{"formula": "α-quartz O₂Si", "case": "Bᵢ, charge +3, C2 symmetry, local vibrational mode: the 3rd highest of 4, in a phonon gap", "xc": "PBEsol at r2SCAN's lattice", "remark": "its lab check passed, but had no case like this", "mode frequency (harmonic) [cm^-1]": 916}
{"formula": "TS for the homogeneous vapor-phase exchange of ligands that converts Ta(CH₃)₃Cl₂ and Si₂H₆ into TaH(CH₃)₃Cl and SiH₃SiH₂Cl", "case": "via the spin-singlet route", "xc": "ωB97X-D3(BJ)", "r_Si–Cl (forming bond) [Å]": 2.34, "MBO of the forming Si–Cl bond": 0.62}